Relaxed structures from a DFT study of MoF6 adsorbed on Mo(321) precovered with 5.4 Al per nm²

They can include metastable forms and reference structures, such as a clean host or a free molecule. Learned potentials proposed many of the starting structures, and made any amorphous part.

A slab (Al6F6Mo67), relaxed in rev-vdW-DF2 with the first 30 atoms held:
79
Lattice="9.9571 0 0 -1.9914 11.1768 0 0 0 27.5" pbc="T T F"
Mo 0 0 6
Mo 7.966 1.863 6
Mo 5.974 3.726 6
Mo 3.983 5.588 6
Mo 1.991 7.451 6
Mo 0 9.314 6
Mo 2.987 0.532 6.841
Mo 0.996 2.395 6.841
Mo 8.961 4.258 6.841
Mo 6.97 6.121 6.841
Mo 4.978 7.983 6.841
Mo 2.987 9.846 6.841
Mo 5.974 1.065 7.683
Mo 3.983 2.927 7.683
Mo 1.991 4.79 7.683
Mo 0 6.653 7.683
Mo 7.966 8.516 7.683
Mo 5.974 10.379 7.683
Mo 8.961 1.597 8.525
Mo 6.97 3.46 8.525
Mo 4.978 5.322 8.525
Mo 2.987 7.185 8.525
Mo 0.996 9.048 8.525
Mo -0.996 10.911 8.525
Mo 3.983 0.266 9.366
Mo 1.991 2.129 9.366
Mo 0 3.992 9.366
Mo 7.966 5.854 9.366
Mo 5.974 7.717 9.366
Mo 3.983 9.58 9.366
Mo 6.985 0.808 10.212
Mo 4.985 2.656 10.203
Mo 2.984 4.518 10.198
Mo 0.994 6.386 10.191
Mo -0.99 8.244 10.209
Mo 6.978 10.121 10.201
Mo 6.019 5.048 11.025
Mo 4.029 6.911 11.046
Mo 0.054 1.333 11.074
Mo 8.016 3.193 11.062
Mo 2.038 8.777 11.05
Mo 0.052 10.634 11.063
Mo 3.03 1.835 11.903
Mo 1.01 3.712 11.934
Mo -0.963 5.555 11.932
Mo 7.01 7.404 11.88
Mo 5.021 9.277 11.884
Mo 3.031 11.142 11.899
Mo 1.955 6.14 12.647
Mo 7.96 0.559 12.696
Mo 5.98 2.429 12.713
Mo 3.977 4.277 12.68
Mo -0.02 7.968 12.696
Mo 7.95 9.844 12.685
Mo 5.005 6.636 13.518
Mo 1.079 1.013 13.585
Mo 7.028 4.758 13.588
Mo 3.041 8.494 13.563
Mo 1.051 10.352 13.573
Mo 9.058 2.886 13.657
Mo 4.082 1.619 14.296
Mo 2.145 3.511 14.296
Mo 6.021 9.013 14.278
Mo 4.041 10.87 14.278
Mo 7.954 7.135 14.362
Mo 0.106 5.355 14.495
Al 8.89 0.278 15.144
Al 2.861 6.093 15.135
Al 6.785 2.087 15.207
Al 4.803 4.197 15.217
Al 0.944 7.968 15.175
Al -1.09 9.687 15.163
F -0.438 3.485 15.814
Mo 7.908 4.769 16.284
F 7.452 6.721 16.389
F 5.732 4.661 16.649
F -0.258 5.653 16.62
F 7.354 2.755 16.759
F 7.706 4.923 18.176

A slab (Al6F6Mo67, net moment 1.4 μB), relaxed in rev-vdW-DF2 with the first 30 atoms held:
79
Lattice="9.9571 0 0 -1.9914 11.1768 0 0 0 27.5" pbc="T T F"
Mo 0 0 6
Mo 7.966 1.863 6
Mo 5.974 3.726 6
Mo 3.983 5.588 6
Mo 1.991 7.451 6
Mo 0 9.314 6
Mo 2.987 0.532 6.841
Mo 0.996 2.395 6.841
Mo 8.961 4.258 6.841
Mo 6.97 6.121 6.841
Mo 4.978 7.983 6.841
Mo 2.987 9.846 6.841
Mo 5.974 1.065 7.683
Mo 3.983 2.927 7.683
Mo 1.991 4.79 7.683
Mo 0 6.653 7.683
Mo 7.966 8.516 7.683
Mo 5.974 10.379 7.683
Mo 8.961 1.597 8.525
Mo 6.97 3.46 8.525
Mo 4.978 5.322 8.525
Mo 2.987 7.185 8.525
Mo 0.996 9.048 8.525
Mo -0.996 10.911 8.525
Mo 3.983 0.266 9.366
Mo 1.991 2.129 9.366
Mo 0 3.992 9.366
Mo 7.966 5.854 9.366
Mo 5.974 7.717 9.366
Mo 3.983 9.58 9.366
Mo 6.979 0.802 10.196
Mo 4.983 2.661 10.19
Mo 2.988 4.526 10.194
Mo 0.995 6.39 10.204
Mo -0.994 8.257 10.219
Mo 6.981 10.112 10.212
Mo 6.03 5.051 11.045
Mo 0.045 1.321 11.069
Mo 8.014 3.189 11.058
Mo 4.029 6.91 11.054
Mo 2.042 8.773 11.056
Mo 0.052 10.64 11.066
Mo 3.025 1.83 11.895
Mo 1.029 3.692 11.908
Mo -0.96 5.554 11.912
Mo 7.003 7.431 11.939
Mo 5.019 9.284 11.882
Mo 3.036 11.144 11.897
Mo 7.954 0.535 12.698
Mo 5.95 2.415 12.652
Mo 3.963 4.266 12.668
Mo 1.962 6.136 12.677
Mo -0.027 7.995 12.693
Mo 7.939 9.86 12.77
Mo 4.982 6.601 13.529
Mo 1.049 1.055 13.596
Mo 8.992 2.909 13.613
Mo 6.998 4.77 13.594
Mo 3.055 8.49 13.566
Mo 1.084 10.359 13.57
Mo 4.048 1.627 14.285
Mo 2.069 3.468 14.297
Mo 0.053 5.343 14.305
Mo 8.014 7.144 14.323
Mo 4.067 10.929 14.287
Mo 6.023 9.136 14.37
Al 8.836 0.52 15.213
Al 6.758 2.357 15.16
Al 4.806 4.198 15.191
Al 2.844 6.021 15.189
Al 0.941 7.861 15.15
Al -0.896 9.913 15.223
F 6.671 7.909 16.004
F 8.774 0.45 16.97
F -1.161 9.648 16.967
Mo 6.718 9.493 17.499
F 4.85 9.443 17.661
F 7.126 7.907 18.392
F 7.048 10.436 19.068

A slab (Al6Mo66), relaxed in rev-vdW-DF2 with the first 30 atoms held:
72
Lattice="9.9571 0 0 -1.9914 11.1768 0 0 0 27.5" pbc="T T F"
Mo 0 0 6
Mo 7.966 1.863 6
Mo 5.974 3.726 6
Mo 3.983 5.588 6
Mo 1.991 7.451 6
Mo 0 9.314 6
Mo 2.987 0.532 6.841
Mo 0.996 2.395 6.841
Mo 8.961 4.258 6.841
Mo 6.97 6.121 6.841
Mo 4.978 7.983 6.841
Mo 2.987 9.846 6.841
Mo 5.974 1.065 7.683
Mo 3.983 2.927 7.683
Mo 1.991 4.79 7.683
Mo 0 6.653 7.683
Mo 7.966 8.516 7.683
Mo 5.974 10.379 7.683
Mo 8.961 1.597 8.525
Mo 6.97 3.46 8.525
Mo 4.978 5.322 8.525
Mo 2.987 7.185 8.525
Mo 0.996 9.048 8.525
Mo -0.996 10.911 8.525
Mo 3.983 0.266 9.366
Mo 1.991 2.129 9.366
Mo 0 3.992 9.366
Mo 7.966 5.854 9.366
Mo 5.974 7.717 9.366
Mo 3.983 9.58 9.366
Mo 6.975 0.799 10.196
Mo 4.984 2.662 10.196
Mo 2.992 4.525 10.196
Mo 1.001 6.387 10.196
Mo -0.99 8.25 10.196
Mo 6.976 10.113 10.196
Mo 0.051 1.326 11.065
Mo 8.017 3.188 11.065
Mo 6.026 5.051 11.065
Mo 4.034 6.914 11.065
Mo 2.042 8.777 11.065
Mo 0.051 10.639 11.065
Mo 3.028 1.824 11.911
Mo 1.037 3.687 11.911
Mo -0.955 5.55 11.911
Mo 7.011 7.413 11.911
Mo 5.02 9.276 11.911
Mo 3.028 11.139 11.911
Mo 7.948 0.551 12.675
Mo 5.956 2.414 12.676
Mo 3.965 4.277 12.676
Mo 1.973 6.139 12.676
Mo -0.018 8.002 12.676
Mo 7.948 9.865 12.676
Mo 1.038 1.041 13.604
Mo 9.003 2.905 13.604
Mo 7.011 4.768 13.604
Mo 5.02 6.63 13.604
Mo 3.028 8.492 13.604
Mo 1.037 10.355 13.605
Mo 4.059 1.612 14.295
Mo 2.067 3.476 14.295
Mo 0.076 5.339 14.295
Mo 8.041 7.202 14.295
Mo 6.05 9.065 14.295
Mo 4.059 10.927 14.296
Al 8.795 0.454 15.189
Al 6.804 2.317 15.189
Al 4.812 4.178 15.189
Al 2.821 6.041 15.189
Al 0.829 7.904 15.189
Al -1.162 9.768 15.189
